Task: estimate the SevenNet-0 (machine-learned potential) result for Zr3IrCoNiAl3 in P-62c.
Answer: incompressibility 139 GPa